Q: What does RPBE on rescaled r2SCAN geometries give for one additional Cl atom incorporated in an amorphous W₂C matrix (in one cell, at the highest saddle of the easiest endless path, with nearby atoms W 2.26, W 2.32, W 2.36, W 2.43, C 2.58 Å away, without zero-point energy) (remark: not checked against measurements; the glass itself settled at a saddle, which makes this unsure; a most stable site has a host atom moved to another place, and a lower one may have been missed; for H in metallic glasses such barriers are mostly above the measured ones; a learned potential made the glass)?
A: The diffusion activation energy is 3.93 eV.

Task: estimate the ωB97X-D3(BJ) result for gaseous BCl2(NiPr2)⁺ (doublet, cation of: dichloro(diisopropylamino)borane).
Answer: centre-to-ligand B–Cl distance 1.715 Å, interatomic distance d(B-N) 1.504 Å, angle between two B–Cl bonds 124 ° and bond angle ∠(Cl–B–N) 118 °

Task: estimate the r2SCAN result for vacancy-mediated Cd diffusion in hexagonal Ti₃SiC₂ (P6₃/mmc, #194) (substitutional on the Si site, paired with V_Si) (remark: not checked against measurements; activation energies built on it missed their lab check).
Answer: barrier to migration parallel to the (001) plane 0.80 eV and maximum saddle-point energy of the dopant-moving jumps, with the lowest dopant–vacancy pair as zero 0.80 eV

Q: What does HSE06 band edges on the r2SCAN+rVV10 line-up give for a shorted metal-insulator-metal capacitor with CoAl(110) electrodes and a wurtzite Ga₀.₆₇Sc₀.₃₃N(0001) dielectric (8-cation-plane alloy film, zigzag-chain minority-cation order, CsCl-type CoAl strained to match, abrupt contacts, single-domain state) (remark: this method missed its lab check; the electrode is strained by up to 6.6%)?
A: The electron barrier height for polarization directed away from the interface is 1.52 eV, the n-type SBH (polarization into the interface) is 2.32 eV, the hole barrier height for polarization directed away from the interface is 2.81 eV and the hole Schottky barrier height with polarization pointing toward the interface is 2.01 eV.

Task: estimate the HSE06 result for the P_{N}–Hᵢ center in α-GaN (overall spin moment 1 μB when the defect charge is 0, 0 μB when it is -1, metastable arrangement when it is -1) (remark: one charge is never the lowest (negative U); such values missed their lab check).
Answer: reorganisation energy λ for q = 0, starting at the q = -1 equilibrium geometry 1.02 eV, Huang–Rhys S of the final charge state 0 after a vertical transition at the geometry of charge state -1 23, ħω_eff, charge state q = 0, along the 0/-1 configuration coordinate 41 meV, reorganisation energy λ for q = -1, starting at the q = 0 equilibrium geometry 1.34 eV, Huang–Rhys S of the final charge state -1 after a vertical transition at the geometry of charge state 0 25 and ħω_eff, charge state q = -1, along the 0/-1 configuration coordinate 51 meV

Task: estimate the RPBE//r2SCAN+rVV10 result for the removal of one surface atom as PCl3(g) on Cl-covered InP(110) at a coverage of 5.4 Cl atoms/nm², starting from the clean surface (A = 1.47 nm² per surface cell) (remark: not checked against measurements; a rebuilt layer, which a real surface needn't reach; an upper bound).
Answer: removal energy at the easiest site found, with any ligands taken from the surface 1.97 eV

Q: What does r2SCAN ΔSCF on r2SCAN+rVV10 geometries give for an F atom (bonded to B) of intact adsorbed BF3 on HfO₂(1̄11) (monoclinic, clean surface) (θ = 0.76 nm⁻²) (remark: not checked against measurements)?
A: The ΔBE(F 1s) vs. F bonded to B in BF₃(g) is -3.52 eV, the initial-state contribution to the F 1s core-level shift relative to F bonded to B in gas-phase BF₃ is -2.00 eV and the final-state contribution to the F 1s core-level shift relative to F bonded to B in gas-phase BF₃ is -1.52 eV.

Q: What does r2SCAN+rVV10 give for the band of the antisymmetric Ge-H stretch of GeH2 bonded to Ge and Si (one mode per cell) at the reacting site after the step Ge2H6(g) → Ge2H5* + H* (at the two atoms of one dimer (bare Si and bare Si)) on otherwise H-passivated Si(001)-(2×1) surface (A_cell = 2.4 nm²) (remark: the product may have lower forms)?
A: The wave number (harmonic) is 2111 cm^-1, the Morse-corrected vibrational frequency is 2032 cm^-1 and the harmonic frequency with H replaced by D is 1504 cm^-1.